First-principles data

Task: estimate the r²SCAN result for BiSc6Se4 [Cmcm, No. 63].
Answer: energy of formation -1.47 eV per atom

Q: What does r²SCAN give for wurtz-kesterite Li2ZnSnS4?
A: The energy of formation is -1.05 eV per atom.

Task: estimate the r²SCAN result for Hg5Se4S [R3m].
Answer: energy of formation -0.24 eV per atom

Q: What does r2SCAN+rVV10 give for AgMg2AlSe4 [Pmn21]?
A: The energy of formation is -1.08 eV per atom.

Task: estimate the HSE result for Ca2SnO4 [Pbam, No. 55].
Answer: energy of formation -2.53 eV per atom

Task: estimate the r²SCAN result for CuBe2GaS4 [I-42m, No. 121].
Answer: energy of formation -0.94 eV per atom

Q: What does r²SCAN give for Li3GaSiO5 [Pna21]?
A: The energy of formation is -2.54 eV per atom.

Q: What does HSE give for CaLa17Sc6O36 [P1, No. 1]?
A: The energy of formation is -3.50 eV per atom.

Q: What does r2SCAN+rVV10 give for (NF4)(BF4) [Pbcm, No. 57]?
A: The energy of formation is -1.60 eV per atom.

Task: estimate the r2SCAN+rVV10 result for Sc2CoAgSn2 [P2_1/m, No. 11].
Answer: energy of formation -0.48 eV per atom

Q: What does r²SCAN give for Ba2SiO4 [Pnma, No. 62]?
A: The energy of formation is -3.16 eV per atom.
Measurements on Ba2SiO4 (Pnma) find a formation enthalpy of -2272.3 kJ/mol (orthorhombic, 298 K).

Task: estimate the r2SCAN+rVV10 result for Rb2ZrTe3 [P2_1/c, No. 14].
Answer: energy of formation -1.22 eV per atom